Simulation summary

When tetragonal Na₂HgS₂ (I4/mmm, #139) is calculated with GGA-PBEsol, the formation energy is -0.77 eV per atom.
We ran PET-OMat-S+D3(BJ) (machine-learned potential) on Cd3Hg2S4Te (R3m) and found that its bulk modulus is 52 GPa.